r²SCAN+rVV10 predicts that a vacuum-separated Hf0.5Zr0.5O2 (001) slab containing 6 cation planes and constructed from the tetragonal structure (space group P42/nmc) (top and bottom each with 1 replacement(s) of one O by 2 Cl per 26 Å² cell, alternating atomic layers of Hf and Zr, (hkl) in the 3.6 × 3.6 × 5.2 Å setting) (remark: not checked against measurements; it may have no barrier to the lower form; only metastable) has a surface stress along the 5.06 Å cell edge (tensile positive) of -5.30 N/m, a surface stress in the in-plane direction orthogonal to the 5.06 Å edge of the surface cell (positive values tensile) of -5.81 N/m and a magnitude of the surface shear stress along the 5.06 Å cell edge of 0.40 N/m.